{"compound": "RhAl (CsCl prototype), Σ5 (310)[001] symmetric tilt GB, Ti on Rh site", "system": "substituting on the most open Rh site, one solute atom per 0.84 nm²", "method": "r2SCAN", "remark": "not checked against measurements", "solute binding energy relative to a substitutional site in bulk RhAl, negative if bound [eV]": -1.47}